DFT results

## YBiO4 (space group I4_1/amd, No. 141)
r²SCAN results
volume: 15.5 Å³/atom

## TiGeSi (space group C2/c, No. 15)
r²SCAN+SOC results
volume: 14.9 Å³/atom